With r2SCAN, we obtain for cubic Zn2ZrY (Fm-3m) a phonon-limited resistivity at 300 K of 62.5 μΩ cm. With r2SCAN, we obtain for monoclinic SnMgF6 (C2/m) a formation energy of -3.17 eV per atom. Calculations on monoclinic Ga2In2PSb3 (Cm) with PBEsol yield a bulk modulus of 52 GPa. Calculations on cubic WBiBaNaO6 (F-43m) with vdW-DF2 yield a formation energy of -2.37 eV per atom. With PBEsol, we obtain for Sc2Se3 (P21/m) (remark: without LO-TO splitting) a highest zone-center phonon of 308 cm⁻¹. With revTPSS, we obtain for W2RuNi (P4/mmm) a formation energy of 0.00 eV per atom. Calculations on Mg3BeO4 (P63mc) with r2SCAN yield a formation energy of -2.88 eV per atom. With r2SCAN, we obtain for orthorhombic Y3PS2 (Immm) (remark: without LO-TO splitting) a highest zone-center phonon of 322 cm⁻¹. With PET-OMat-S (machine-learned potential), we obtain for tetragonal Au3W2Nb (P4/mmm) a formation energy of 0.27 eV per atom. With r2SCAN+D3(BJ), we obtain for HOF (P212121) (at 1 GPa) a lowest optical phonon at the zone centre (negative if imaginary) of 90.26 cm⁻¹. With r2SCAN, we obtain for ScZnPO (P4/nmm) an electron effective mass of 1.25 electron masses. With HSE06+D3(BJ), we obtain for trigonal Sn2Zr3S5Se5 (P3m1) a volume of 22.8 Å³ per atom. With CAM-B3LYP, we obtain for tetragonal CdPbSe2 (P-4m2) a theoretical band gap of 3.77 eV. With r2SCAN, we obtain for trigonal AlGa2P2Sb (P3m1) (external pressure of 3 GPa) (remark: without LO-TO splitting) a highest zone-center phonon of 443 cm⁻¹. With PBEsol, we obtain for B2NP (P-4m2) (+0.8% biaxial strain in the (001) plane) an energy relative to the unstrained cell of 1.598 meV/atom and a mean in-plane stress, positive in tension of 3.887 GPa. Calculations on tetragonal ordered Mg0.5Zn0.5La2 (P4/mmm) with PET-MAD-S 1.6 (machine-learned potential) yield an elastic constant C44 of 22.67 GPa, a Poisson's ratio (Hill average) of 0.276, a longitudinal speed of sound in a polycrystal of 2.962 km/s, a transverse speed of sound in a polycrystal of 1.648 km/s and an elastic Debye temperature of 173.6 K. With PBEsol, we obtain for trigonal TiGe3C4 (P3m1) an elastic Debye temperature of 618.6 K. Calculations on rhombohedral RhNaF6 (R-3) with BLYP yield a formation energy of -1.99 eV per atom. Calculations on orthorhombic Cd3MgSeTe3 (Amm2) with r2SCAN yield an electron effective mass of 0.12 electron masses. With PBEsol, we obtain for tetragonal ZnCdMg2Te4 (I-42m) (remark: without LO-TO splitting) a highest zone-center phonon of 263 cm⁻¹. Calculations on LaPdSb (F-43m) with AM05 (remark: without LO-TO splitting) yield a highest zone-center phonon of 148 cm⁻¹. Calculations on chalcopyrite SnZnSb2 with PET-MAD-S 1.6+D3(BJ) (machine-learned potential) (remark: without LO-TO splitting) yield a highest zone-center phonon of 211 cm⁻¹. Calculations on monoclinic Zn2AgCuRb2Se4 (C2/m) (-1.6% [100] uniaxial strain) with r2SCAN yield an energy relative to the unstrained cell of 0.645 meV/atom and a uniaxial stress, positive in tension of -0.479 GPa. With r2SCAN, we obtain for cubic ZnTlF3 (Pm-3m) a lattice constant a of 4.124 Å, a density of 7.737 g/cm³, a mean distance to the nearest neighbour of 2.233 Å and a mean distance from Tl to its 12 nearest neighbours of 2.916 Å.